Relaxed structures from a DFT study of cleavage through a sheet of Hf on Cu sites in the (100) plane of Cu (Fm-3m); 3.92 Hf per nm² or 1 per 4 primitive cells of the plane, neutral cell, cut between atomic planes 1.79 Å apart

They can include metastable forms, forms that only their symmetry keeps from distorting, and reference structures, such as a clean host or a free molecule. Many lattices were held, and may come from another functional. Learned potentials proposed many of the starting structures, and made any amorphous part.

A slab (31 Cu and 1 Hf atoms), relaxed in r2SCAN with the first 8 atoms held:
32
Lattice="5.0534 0 0 0 5.0534 0 0 0 25" pbc="T T F"
Cu 0 0 11.61
Cu 2.527 0 11.61
Cu 0 2.527 11.61
Cu 2.527 2.527 11.61
Cu 1.263 1.263 13.397
Cu 3.79 1.263 13.397
Cu 1.263 3.79 13.397
Cu 3.79 3.79 13.397
Cu 1.264 1.264 6.297
Cu 3.79 1.264 6.298
Cu 1.264 3.79 6.298
Cu 3.789 3.79 6.298
Cu 0 0 8.023
Cu 2.527 0 8.027
Cu 0 2.527 8.027
Cu 2.527 2.527 8.028
Cu 1.261 1.262 9.821
Cu 3.792 1.262 9.821
Cu 1.261 3.792 9.821
Cu 3.792 3.792 9.821
Cu 0 0 15.186
Cu 2.526 0 15.185
Cu 0 2.526 15.185
Cu 2.526 2.527 15.166
Cu 1.26 1.26 16.981
Cu 3.795 1.258 16.979
Cu 1.258 3.795 16.979
Cu 3.793 3.793 16.976
Cu 5.042 2.538 18.681
Cu 2.538 5.042 18.681
Cu 2.516 2.516 18.837
Hf 0.014 0.014 19.135

A periodic cell of the crystal with a sheet of the guest (Cu31Hf), relaxed in r2SCAN with its height free:
{"group": "P4/mmm", "cell": {"a": 5.053, "c": 14.634}, "sites": [["Cu", "1a", 0, 0, 0], ["Cu", "1c", 0.5, 0.5, 0], ["Cu", "1d", 0.5, 0.5, 0.5], ["Cu", "2e", 0, 0.5, 0.5], ["Cu", "2f", 0, 0.5, 0], ["Cu", "2g", 0, 0, 0.2475], ["Cu", "2h", 0.5, 0.5, 0.2412], ["Cu", "4i", 0, 0.5, 0.2451], ["Cu", "8r", 0.2488, 0.2488, 0.1223], ["Cu", "8r", 0.2556, 0.2556, 0.3683], ["Hf", "1b", 0, 0, 0.5]]}
